crystal & method & remark & result \\
\hline
Cu self-diffusion along the Σ13 (320)[001] symmetric tilt grain boundary in fcc Cu & PBEsol & the same calculation in r2SCAN missed its lab check; may depend on the cell's width & total activation energy for diffusion along [2-30] 0.81 eV; activation energy in the easiest direction minus the bulk value -1.34 eV \\
Ru self-diffusion along the (11-22)[1-100] symmetric tilt grain boundary in hcp Ru & PBEsol & the same calculation in r2SCAN missed its lab check & total activation energy for diffusion along [1-100] 4.46 eV; total activation energy for diffusion along [11-2-3] 3.64 eV; activation energy in the easiest direction minus the bulk value -1.93 eV \\